DFT results

Ca<sub>3</sub>NF<sub>3</sub> [P2<sub>1</sub>/m] by r2SCAN (remark: doubtful) → hole mass (harmonic mean over directions) 1.859 m_e
PtPdCu<sub>2</sub> [Fm-3m] by MACE-MPA-0 (machine-learned potential) (remark: without LO-TO splitting) → highest zone-center phonon frequency 195 cm-1
MoCuAl2 [P4/mmm] by SevenNet-l3i5 (machine-learned potential) → formation energy -0.23 eV/atom
AgLaCoAl<sub>2</sub> [P4/mmm], constrained to the MgLaCoAl<sub>2</sub> lattice by LDA → net magnetic moment 0.00 μB/atom
TiCo<sub>2</sub>P<sub>2</sub> [P-3m1] by MACE-MPA-0 (machine-learned potential) → volume 13.1 Å³/atom
delafossite AgAlO2 [R-3m], +0.8% biaxial strain in the (10-10) plane by r²SCAN+D4 → lowest optical phonon at the zone centre (negative if imaginary) 95.93 cm⁻¹, mean electronic relative permittivity 5.338, long-wavelength refractive index (mean over directions) 2.310
Mg<sub>2</sub>NiPd<sub>3</sub>Al<sub>2</sub> [I4mm] by WC (remark: doubtful: it includes the strain energy of another functional's geometry) → energy of mixing from MgNi2Al and MgPd2Al in the P4/mmm structure 11.43 meV/atom
Zr<sub>4</sub>GeSi [I422], (100) in-plane biaxial strain of -3% by MACE-MPA-0 (machine-learned potential) → volume 19.0 Å³/atom